| compound | symmetry | system | functional | remark | result |
|---|---|---|---|---|---|
| trigonal In2Al4O9 | P-3c1, #165 | zinc in an interstitial position | r2SCAN meta-GGA | with the framework broken | binding energy of one added Zn atom -5.25 eV |
| monoclinic Hf4CO | P2_1/c, #14 | zinc in an interstitial position | r2SCAN meta-GGA | - | binding energy of one added Zn atom -2.27 eV; voltage for one added Zn atom -1.14 V; volume that one added Zn atom takes up 12.8 Å³; change of the cell's net moment with one Zn atom added 0.00 μB |
| δ-SrSiO3 | - | zinc in an interstitial position | r2SCAN meta-GGA | - | binding energy of one added Zn atom -2.89 eV; voltage for one added Zn atom -1.44 V; volume that one added Zn atom takes up 20.5 Å³; change of the cell's net moment with one Zn atom added 0.00 μB |
| cubic In7AlP8 | F-43m, #216 | zinc in an interstitial position | r²SCAN+rVV10 | may include the filling of a band | binding energy of one added Zn atom -2.63 eV; voltage for one added Zn atom -1.31 V |
| triclinic Zr15N16 | P-1, #2 | zinc in an interstitial position | r2SCAN meta-GGA | with the framework broken | binding energy of one added Zn atom -0.63 eV |
| monoclinic YAl3N4 | Cm, #8 | zinc in an interstitial position | r2SCAN meta-GGA | with the framework broken | binding energy of one added Zn atom -4.02 eV |
| Mg2As2O7·2H2O | P21/c | interstitial Zn | r2SCAN meta-GGA | with the framework broken | binding energy of one added Zn atom -0.22 eV |
| monoclinic Ir2Ge5 | C2/c, #15 | zinc in an interstitial position | r2SCAN meta-GGA | - | binding energy of one added Zn atom -0.66 eV; voltage for one added Zn atom -0.33 V; volume that one added Zn atom takes up 16.2 Å³; change of the cell's net moment with one Zn atom added 0.00 μB |